| formula | symmetry | system | method | remark | result |
|---|---|---|---|---|---|
| MoSTe | - | neutral Te vacancy (V_Te) in a sheet, periodic cell with 36 atoms | HSE06 hybrid DFT | doubtful | VBM depth below vacuum 4.9 eV |
| HfZrS4 | P-3m1 | As substituting for S (next to 3 Hf), under +1.5% of biaxial strain in the (0001) plane, 1 in 16 | DFT (PBE) | - | computed largest eigenvalue gap in the neighborhood of the Fermi level 0.259 eV; computed energy gap between occupied and unoccupied states 0.000 eV |